Calculated properties

KCu2S4 in P-4m2 by DFT-r2SCAN => formation energy -0.3 eV per atom
monoclinic La2O2(C4O4) in C2/m, No. 12 by r2SCAN+rVV10 => volume 15 Å³ per atom
Li5Sc6Zn2Al5 in P4/mmm by DFT-PBEsol => magnetic moment 0.0 μB per atom
TlBa2TaO6 in C2/m by DFT-HSE06 => calculated least direct gap 3.99 eV